Computed values

Compound, Case, Method, Remark, Arrhenius parameter Ea for the rate constant from the adsorbed state at 250 °C [eV], "log10 A (s⁻¹), reaction from the adsorbed state, 250 °C", Decadic logarithm of the rate coefficient in s⁻¹ for reaction out of the adsorbed state at 250 °C, log10(k_−1/s⁻¹) for the reverse step at 250 °C, log10 γ (γ = reaction probability per collision) at 250 °C
a-TiO2 (4.1 OH/nm²), "reaction Ru(acac)2(CO)2 → Ru(acac)2(CO)* + CO (Ru(acac)2(CO)2 = bis(acetylacetonato)dicarbonylruthenium), cell footprint 1.46 nm², gas pressure set to 10 Pa", transition-state theory on r2SCAN+rVV10, "this method missed its lab check on sticking probabilities; a lower, reacted state exists; one patch of a glass that a learned potential made; with estimated vibrations", 1.54, 13.3, -1.5, 5.3, -10.3